Simulation summary

According to r²SCAN, GeHf<sub>4</sub>O<sub>32</sub>Sr<sub>23</sub> (Cmmm, no. 65) (non-spin-polarized) has a ρ<sub>calc</sub> of 5.33 g/cc and an atomisation energy per atom of 5.78 eV atom⁻¹.
According to revTPSS, Ge<sub>64</sub>Y (P-43m, no. 215) has a calculated band-gap energy of 0.00 eV.
According to r²SCAN, La2Zn5Al (Amm2) has a calculated band-gap energy of 0.00 eV.
At the r²SCAN level, Fe<sub>3</sub>GeZr<sub>2</sub> (P6<sub>3</sub>/mmc, no. 194) shows a net magnetic moment μ of 0.76 Bohr magnetons per atom.
At the GGA-PBEsol level, HfO<sub>6</sub>Y<sub>3</sub> (P2<sub>1</sub>/m, no. 11) shows an incompressibility of 157 GPa.
At the r²SCAN level, the (111) surface of Hf2CuGa3 (Cm) shows a specific surface energy of 1.57 J/m^2.
At the r²SCAN level, AsS<sub>4</sub>Sc<sub>6</sub> (Cmcm, no. 63) shows a ΔH<sub>f</sub> of -1.83 eV atom⁻¹.
At the r²SCAN level, ordered W<sub>0.2</sub>Mo<sub>0.8</sub> (C2/m, no. 12) shows a ΔH<sub>f</sub> of 0.00 eV atom⁻¹.
According to HSE, Pt<sub>5</sub>S<sub>4</sub> (P2<sub>1</sub>/c, no. 14) has a calculated band-gap energy of 0.00 eV.
According to r2SCAN+rVV10, As<sub>2</sub>GeSc<sub>5</sub> (Pnma, no. 62) (remark: the magnetic order is undecided) has a maximum local moment m<sub>max</sub> of 0.15 Bohr magnetons, a magnetisation μ<sub>0M</sub> of 0.06 T, an absolute DOS spin polarization at E<sub>F</sub> of 0.00 % and an energy of the lowest non-ferromagnetic order relative to the ferromagnetic state of 2 meV per magnetic atom.
At the r²SCAN level, the Hf<sub>8</sub>N<sub>5</sub> (2 0 1) surface (P-4m2, no. 115) shows a specific surface energy of 2.20 J/m^2.
According to RPBE against the same mixture relaxed again, Mg<sub>12</sub>Pt<sub>7</sub>Sr<sub>2</sub> (P-6, no. 174) (compare: mixture) has a RPBE reaction energy for formation from the competing phases of -7 meV per atom.
At the r²SCAN level, the Fe<sub>4</sub>Tc (0 1 1) surface (Fmmm, no. 69) shows a specific surface energy of 2.57 J/m^2.
At the r²SCAN level, O<sub>3</sub>TiTl<sub>2</sub> (Pnma, no. 62) shows a r2SCAN-calculated ε<sub>inf</sub> of 5.38.
According to r²SCAN, a H interstitial defect in CoGaSn (F-43m, no. 216) has a binding energy of a single interstitial H atom of -0.42 eV, a ΔV on adding one H atom of 4.8 Å3 and a change in the cell's net magnetic moment due to a single hydrogen interstitial of 0.00 Bohr magnetons.
At the HSE level, CsTe<sub>3</sub>YZn (Cmcm, no. 63) shows a calculated band-gap energy of 2.19 eV.
According to r²SCAN, the EuInRh (1 0 1) surface (Pnma, no. 62) (remark: on (101), next to Eu, In and Rh) has a N<sub>2</sub> dissociation barrier relative to the adsorbed molecule at the r2SCAN level of 2.24 eV, a r2SCAN N<sub>2</sub>(g) dissociative chemisorption barrier of 1.17 eV, a r²SCAN co-adsorption energy of adjacent N<sub>2</sub> fragments of 0.46 eV and a transition-state energy E<sub>TS</sub> for dissociative adsorption of N<sub>2</sub> (r²SCAN) of 1.168 eV.
According to r²SCAN, Rh2O3(II)-type alumina has a net magnetic moment μ of 0.00 Bohr magnetons per atom.
At the r²SCAN level, CsCl-type CdY shows a ρ<sub>calc</sub> of 6.40 g/cc, an E<sub>compound</sub> − E<sub>competing</sub> phases of -63 meV per atom, an atomisation energy per atom of 2.99 eV atom⁻¹ and a DOS(E<sub>F</sub>) of 0.82 per eV per atom.
According to r²SCAN, the (131) surface of Hf2Ga3Al (Cmmm) has an E<sub>vac</sub> − E<sub>F</sub> of 4.30 eV.
According to r2SCAN+U, CuTiO<sub>3</sub> (copper titanate) (P-1, no. 2) has a calculated band-gap energy of 1.95 eV.
According to GGA-PBEsol, C<sub>2</sub>Nb<sub>2</sub>Ti (C2/c, no. 15) has a ΔH<sub>f</sub> of -0.68 eV atom⁻¹.
At the r²SCAN level, GeO<sub>56</sub>Y<sub>16</sub>Zr<sub>15</sub> (R-3m, no. 166) shows a volume of 13.0 Å^3/atom.
At the r2SCANh level, Al<sub>4</sub>C<sub>2</sub>SSe (I-4, no. 82) shows a calculated smallest direct gap of 2.41 eV, a calculated E<sub>g</sub>^SOC of 2.37 eV, a ρ<sub>calc</sub> of 3.20 g/cc and an E<sub>compound</sub> − E<sub>competing</sub> phases of 7 meV per atom.